{"compound": "barium mercury sulfide (BaHgS2)", "space_group": "I4/mcm", "system": "(312)-oriented surface", "method": "r2SCAN+rVV10", "remark": "perhaps lowered by a distortion", "surface energy per unit area [J/m²]": 0.54}
{"compound": "SrSc2O4", "space_group": "Pnma", "system": "(100) surface", "method": "r2SCAN", "surface energy per unit area [J/m²]": 1.21}
{"compound": "intermetallic Ru2NbSn (112) surface", "space_group": "I4/mmm", "method": "r2SCAN", "surface energy per unit area [J/m²]": 1.57}
{"compound": "intermetallic Ir15Ga16 (100) surface", "space_group": "Cmmm", "method": "r2SCAN", "surface energy per unit area [J/m²]": 1.32}
{"compound": "Sr12PbBi5PtSc5O36 (010) surface", "space_group": "P1", "method": "r2SCAN", "remark": "may be polar", "surface energy per unit area [J/m²]": 1.16}
{"compound": "BaNb2O6", "space_group": "P-3", "system": "(2-1-12) surface", "method": "r2SCAN", "surface energy per unit area [J/m²]": 0.63}
{"compound": "NaCu2SbS4 (121) surface", "space_group": "I-4", "method": "r2SCAN+rVV10", "remark": "may be polar", "surface energy per unit area [J/m²]": 0.45}
{"compound": "intermetallic ZrVIr (100) surface", "space_group": "Amm2", "method": "r2SCAN", "surface energy per unit area [J/m²]": 2.65}
{"compound": "LiBa2HgPSF2 (121) surface", "space_group": "P222_1", "method": "r2SCAN", "surface energy per unit area [J/m²]": 0.50}
{"compound": "MgCdS2", "space_group": "I-42d", "system": "(111) surface", "method": "r2SCAN", "surface energy per unit area [J/m²]": 0.54}
{"compound": "SrPb2S3", "space_group": "C2/m", "system": "(131) surface", "method": "r2SCAN+rVV10", "surface energy per unit area [J/m²]": 0.41}
{"compound": "nickel niobium sulfide (Ni2Nb9S6)", "space_group": "P-62m", "system": "(21-30)-oriented surface, spin polarization neglected", "method": "r2SCAN+rVV10", "surface energy per unit area [J/m²]": 1.58}